First-principles data

ZnCoBr4, freestanding sheet; MS2 (remark: doubtful: it includes the strain energy of another functional's geometry); ΔE_mix vs. isostructural 2D CoBr2 and 2D ZnBr2: -7.017 meV/atom
Zn3CoBr8, sheet; PBEsol (remark: doubtful: the cell and its end members may not have kept one structure); ΔE_mix vs. isostructural 2D CoBr2 and 2D ZnBr2: 3.003 meV/atom